Mg2Mo3O8 [P63mc], (10-12) face
functional: r²SCAN+U+rVV10
remark: may be polar
surface energy: 1.72 J/m2

MgNi2Ga [Fm-3m], compare: mixture
functional: RPBE
volume in RPBE: 13.43 Å³ per atom
formation energy in RPBE: -0.304 eV per atom